Crystal & Symmetry & System & Method & Remark & Result & experiment \\
\hline
HF adsorbed at 0.6 nm⁻² on fluorinated bixbyite In2O3(111) bearing 3.4 bridge-bonded F per nm² & - & 1.78 nm² supercell & r2SCAN+rVV10 & - & mean net atomic charge (Bader) before modification, surface In that gains 1 added F neighbours 1.90 e; ⟨q_Bader⟩ after modification, surface In coordinated by 1 added F 1.95 e; mean d(In–O) of intact back bonds, pre-modification, surface In receiving 1 added F 2.159 Å; avg. In-O back bond length, modified surface, intact bonds, surface In with 1 added F 2.210 Å & - \\
the gas-phase reaction Zr(CH3O)(MeCp)2(CH3) → Zr(cyclo[C(CH2)CHCHCHCH])(MeCp)(CH3) + CH3OH & - & - & PBE0-D3(BJ) & - & transition-state imaginary frequency, given as a positive number 1153 cm-1; breaking C-H bond distance at the TS 1.515 Å; breaking Zr-O bond distance at the TS 2.241 Å; length of the forming O-H bond in the transition state 1.155 Å & - \\
TiN(111), with a full layer of O in the places of the next N, and H on one O in three, carrying the product of O-H* + RuO4 → O* and (RuO4·H)* & - & reaction RuO3(OH)* + H2 → (RuO3(OH)·H2)* (with its H-H bond parted), surface cell area 0.93 nm² & optB88-vdW//r2SCAN+rVV10 & not checked against measurements; other bonds change too; the path was followed in a higher electronic state; the reference surface relaxed to a lower form & ETS relative to the separated reactants 0.70 eV & - \\
the gas-phase ion-pair formation e⁻ + HCN → CH⁻ + N⁺ + e⁻ & - & parent molecule: hydrogen cyanide & r2SCAN-D4//ωB97X-D3(BJ) & not checked against measurements & thermochemical threshold at 0 K 22.81 eV & - \\
alpha-quartz silicon dioxide & P3_221 & Y incorporated on the Si sublattice, charge +1, spin 1, about C1 symmetry, nucleus: O with 1 Si at 1.67 Å and 1 Y at 2.38 Å, 2.84 Å from the atom with the most spin & DD-PBE0 on HSE06 geometries & a lower, rearranged state exists & isotropic ¹⁷O hyperfine constant A_iso -30.6 MHz; uniaxial hyperfine constant b of the oxygen-17 nucleus (A∥ = a + 2b) -68.1 MHz; ¹⁷O CQ -15.3 MHz; local spin population from Voronoi analysis 0.917 electrons & - \\
MFM capacitor at V = 0 (film: Pca21 HfO2 (001), both electrodes: V (110)) & - & abrupt single-domain model, 8 cation planes across the film, bcc V lattice-matched to the film by strain, cubic fluorite as the polarization reference & r2SCAN+rVV10 & this method missed its lab check; includes any change in the interface's bonding & n-type SBH difference between polarization states (away from minus toward the electrode) 0.37 eV; change in electron barrier height on polarisation reversal (away from the electrode minus towards it, rescaled to a thick film) 0.40 eV; effective screening length λ_eff 0.032 Å & - \\
gas-phase reaction Sc(MeCp)3 + NH3 → Sc(MeCp)2(NH2) + MeCpH & - & - & PBE0-D3(BJ) & - & absolute value of the TS imaginary frequency 918 cm-1; transition-state N-H bond length (bond being broken) 1.506 Å; transition-state Sc-C bond length (bond being broken) 3.681 Å; C-H distance of the forming bond at the TS 1.286 Å; Sc-N distance of the forming bond at the TS 2.118 Å & - \\
amorphous Si3N4 with surface densities of 4.3 NH2 and 4.3 NH per nm² & - & bis(ethylcyclopentadienyl)ruthenium adsorbed on a full inhibitor layer of butanoic acid (bound by nPrCOOH + NH2* → C4H7O2* + NH3; 4.3 per nm²), less one molecule per cell,, surface cell area 1.16 nm² & transition-state theory on ωB97M-V//r2SCAN+rVV10 & not checked against measurements; one patch of a glass that a learned potential made; the slab has a lower form; with estimated vibrations & Arrhenius activation energy Ea,des for desorption of the intact molecule, T = 250 °C 0.81 eV; log10(k_des/s⁻¹) for molecular desorption at 150 °C 8.5; log10(k_des/s⁻¹) for molecular desorption at 250 °C 10.4; log10(k_des/s⁻¹) for molecular desorption at 350 °C 11.6 & - \\
Mo substituting for Si at the (110) twin boundary in MnP-type NiSi & - & one solute atom per 0.68 nm² & r²SCAN & not checked against measurements; the fracture surfaces are metastable & solute-induced change in the work of separation per solute atom in the Rice-Wang model, lowest-energy site on either fracture surface (negative = embrittling) -0.27 eV; change in work of separation per unit area (solute at its most stable site on either fracture surface) -0.06 J m⁻²; E_seg^FS (substitutional in bulk NiSi → lowest-energy site on either fracture surface, negative = bound) -1.57 eV & - \\
cubic boron nitride & - & B self-interstitial, charge +2, spin 1/2, about C3v symmetry, nucleus: N with 4 B at 1.50 to 1.59 Å, 2.49 Å from the atom with the most spin, mean of 3 alike & PBEsol on HSE06 geometries & this charge is never the stable one & isotropic ¹⁴N hfcc 8.80 MHz; b(¹⁴N) in A∥ = a + 2b 1.25 MHz; ¹⁴N NQCC 0.41 MHz; local spin population from Voronoi analysis 0.023 electrons & - \\
Ge-alloyed polar Pca2₁ ZrO2 with Ge on 6.25% of cation sites & - & (111) epitaxial film, biaxial strain of -2%, alloy modelled by one Zr30Ge2O64 SQS, spatially uniform switching where the spacer layers turn polar and the polar layers turn into spacers & r2SCAN+rVV10 & - & V/N_cation at the transition state 33.45 Å³; calculated E_gap (at the transition state) 4.49 eV & - \\
m-zirconium dioxide & - & C incorporated on the O sublattice, charge +1, spin 1/2, on the O site with 3 Zr at a mean 2.09 Å, about C1 symmetry, nucleus: O with 1 C at 1.38 Å and 3 Zr at 2.13 to 2.80 Å, 1.38 Å from the atom with the most spin & HSE & this charge is never the stable one & net p-electron spin within the atom's projector augmented-wave sphere 0.087 electrons & - \\
VSi2 (vanadium disilicide) & P6_222 & (20-21) surface plane, outer planes as cut: VSi2/VSi2/Si/VSi at depths of 0.0/0.6/1.2/1.3 Å & rev-vdW-DF2 & not checked against measurements & work function Φ 4.54 eV & VSi2 (P6222): work function 3.2 eV (298 K) \\
single Ta atom on freestanding 1H-MoS2 monolayer with two adjacent S vacancies in the top S layer & - & at the first-order saddle point of the penetration path & r2SCAN+rVV10 & - & z (mid-plane of the sheet = 0) 0.35 Å; Ta Bader charge 1.17 e; Hirshfeld spin moment of Ta 0.21 μ_B; M_tot 1 μ_B; nearest-neighbor Ta–S distance 2.40 Å; nearest-neighbor Ta–Mo distance 2.48 Å & - \\
the gas-phase ligand exchange Ta(CH3)3Cl2 + Si2H6 → TaH(CH3)2Cl2 + CH3SiH2SiH3 & - & - & transition-state theory with Eckart tunneling on ωB97M-V//ωB97X-D3(BJ) & not checked against measurements & log10 of the high-pressure-limit rate constant (cm³ molecule⁻¹ s⁻¹) at 100 °C -31.7; log10 of the high-pressure-limit rate constant (cm³ molecule⁻¹ s⁻¹) at 200 °C -28.2; log10 of the high-pressure-limit rate constant (cm³ molecule⁻¹ s⁻¹) at 300 °C -25.9; log10 of the high-pressure-limit rate constant (cm³ molecule⁻¹ s⁻¹) at 400 °C -24.3 & - \\
gas-phase EI fragmentation GaHF2 + e⁻ → [GaHF]⁺ + F + 2e⁻ & - & - & B2GP-PLYP-D3(BJ)//ωB97X-D3(BJ) & not checked against measurements & thermochemical threshold at 0 K 13.37 eV & - \\
amorphous oxide of In and Zn in the atomic ratio 1:1 & - & In atom (bonded to 6 O; 2.78 Å from the defect) at an O vacancy holding one H (charge +1; as H on metal; the missing O was bonded to 4 In; nearest metals In at 2.1 Å, In at 2.2 Å, In at 2.8 Å, Zn at 3.2 Å and In at 3.2 Å) & r²SCAN & such values missed their lab check, which had only other elements; a learned potential made the glass; includes a lasting rearrangement of the glass & ¹¹⁵In quadrupole coupling C_Q (eQV_zz/h) -254 MHz; EFG asymmetry parameter η 0.31 & - \\
Si & Fd-3m & cleavage through a sheet of interstitial He in the (111) plane, 1.95 He per nm² or 1 per 4 primitive cells of the plane, neutral cell, cut between atomic planes 2.36 Å apart & r²SCAN & not checked against measurements & change in unrelaxed cleavage energy per He atom with respect to the pristine crystal -0.60 eV; maximum traction under rigid separation 21.3 GPa; relative shift of the maximum traction from the pure-crystal value -4.3 % & - \\
SiH3 + Br channel of gas-phase SiH3Br dissociation & - & - & CCSD(T)//ωB97X-D3(BJ) & not checked against measurements & dissociation energy at 0 K 3.87 eV & - \\
corundum (aluminum oxide) & - & Si incorporated on the Al sublattice, charge 0, spin 1/2, about C3 symmetry, nucleus: Al with 6 O at 1.92 Å, 2.81 Å from the atom with the most spin & DD-PBE0 on HSE06 geometries & this charge is never the stable one; the isotropic part lacks core polarization & a_iso(²⁷Al) -10.0 MHz; ²⁷Al anisotropic hyperfine constant b (A∥ = a + 2b) 0.82 MHz & - \\
bare (110)-oriented molybdenum surface & - & Si atom (bonded to O and 3 C) of intact adsorbed SiMe3(OMe), adsorbed at a surface density of 0.89 × 10¹⁴ per cm² & r2SCAN+rVV10 & - & bond length d(Si-O) 1.71 Å; Si-C bond length (min) 1.85 Å; longest Si–C bond length 1.86 Å; height relative to the topmost heavy atom of the surface before adsorption 3.6 Å & - \\
gaseous InEt3 & - & name: triethylindium & PBE0-D3(BJ)//ωB97X-D3(BJ) & not checked against measurements & vertical IE 8.07 eV; adiabatic IP 7.24 eV; AEA 0.33 eV; vertical detachment energy of the anion 1.03 eV & - \\
Si2H6* on TiSi2(131) (C54 phase, Si/Ti termination, cell with a < b < c) & - & - & RPBE//rev-vdW-DF2 & the same calculation in rev-vdW-DF2 missed its lab check on binding energies & Gibbs adsorption energy within the harmonic approximation at 200 °C and 10 Pa 0.55 eV; Gibbs adsorption energy within the harmonic approximation at 300 °C and 10 Pa 0.81 eV; Gibbs adsorption energy within the harmonic approximation at 400 °C and 10 Pa 1.06 eV & - \\
*CH3N(CH3)CHCN(CH3)CH3 + *O → *CH3N(CH2)CHCN(CH3)CH3 + *OH on Co(0001) & - & - & rev-vdW-DF2 & - & breaking C-H bond distance at the TS 1.46 Å; length of the forming H-O bond in the transition state 1.22 Å; TS imaginary mode frequency with a frozen slab (absolute value) 1361 cm-1; net Bader charge of the adsorbate at the transition state -1.41 e; ZPE correction to Ea,fwd -0.16 eV & - \\